InGeWO<sub>6</sub> (P4<sub>2</sub>nm) | r2SCAN+U shifted to the HSE06 gap | theoretical onset above band gap 0.65 eV | onset of direct absorption at 10 per μm 3.38 eV | direct absorption at 589 nm 0.00 per μm | efficiency of an ideal solar cell 0.5 μm thick by direct absorption 7.6 %
Na<sub>5</sub>SnP<sub>3</sub> (P2<sub>1</sub>/c) | r2SCAN shifted to the HSE06 gap | theoretical onset above band gap 0.12 eV | onset of direct absorption at 10 per μm 2.26 eV | direct absorption at 589 nm 6.1 per μm | efficiency of an ideal solar cell 0.5 μm thick by direct absorption 24.8 %
Rb3NaCe3S8 (R-3m) | r2SCAN+rVV10 shifted to the HSE06 gap | theoretical onset above band gap 0.11 eV | onset of direct absorption at 10 per μm 2.57 eV | direct absorption at 589 nm 1.4 per μm | efficiency of an ideal solar cell 0.5 μm thick by direct absorption 19.6 %
Ca3BiP (P4/mbm) | r2SCAN+rVV10 shifted to the HSE06 gap | theoretical onset above band gap 0.37 eV | onset of direct absorption at 10 per μm 1.80 eV | direct absorption at 589 nm 17 per μm | efficiency of an ideal solar cell 0.5 μm thick by direct absorption 22.7 %
Cs<sub>2</sub>CuI<sub>8</sub> (P-1) | r2SCAN+rVV10 shifted to the HSE06 gap | theoretical onset above band gap 0.09 eV | onset of direct absorption at 10 per μm 1.27 eV | direct absorption at 589 nm 9.2 per μm | efficiency of an ideal solar cell 0.5 μm thick by direct absorption 29.7 %
Fr2SeI4 (I4/mmm) | r2SCAN+rVV10 shifted to the HSE06 gap | theoretical onset above band gap 0.53 eV | onset of direct absorption at 10 per μm 3.00 eV | direct absorption at 589 nm 0.00 per μm | efficiency of an ideal solar cell 0.5 μm thick by direct absorption 5.8 %
RbCuTeBr<sub>6</sub> (C2) | r2SCAN+rVV10 shifted to the HSE06 gap | theoretical onset above band gap 0.05 eV | onset of direct absorption at 10 per μm 2.42 eV | direct absorption at 589 nm 0.00 per μm | efficiency of an ideal solar cell 0.5 μm thick by direct absorption 14.5 %
FeV<sub>3</sub>O<sub>8</sub> (C2) | r2SCAN+U shifted to the HSE06 gap | theoretical onset above band gap 0.46 eV | onset of direct absorption at 10 per μm 1.72 eV | direct absorption at 589 nm 23 per μm | efficiency of an ideal solar cell 0.5 μm thick by direct absorption 19.3 %
ternary skutterudite Ge3Ir2Se3 (R-3) | r2SCAN shifted to the HSE06 gap | theoretical onset above band gap 0.11 eV | onset of direct absorption at 10 per μm 2.50 eV | direct absorption at 589 nm 4.9 per μm | efficiency of an ideal solar cell 0.5 μm thick by direct absorption 29.3 %
V2O3 (P1) | r2SCAN+U shifted to the HSE06 gap | theoretical onset above band gap 0.03 eV | onset of direct absorption at 10 per μm 2.59 eV | direct absorption at 589 nm 0.00 per μm | efficiency of an ideal solar cell 0.5 μm thick by direct absorption 11.5 %
Ag3Sb2F18 (P21/c) | r2SCAN+rVV10 shifted to the HSE06 gap | theoretical onset above band gap 0.01 eV | onset of direct absorption at 10 per μm 2.47 eV | direct absorption at 589 nm 0.00 per μm | efficiency of an ideal solar cell 0.5 μm thick by direct absorption 10.3 %
SrCa2RhO6 (P21/c) | r2SCAN shifted to the HSE06 gap | theoretical onset above band gap 0.12 eV | onset of direct absorption at 10 per μm 1.84 eV | direct absorption at 589 nm 41 per μm | efficiency of an ideal solar cell 0.5 μm thick by direct absorption 27.6 %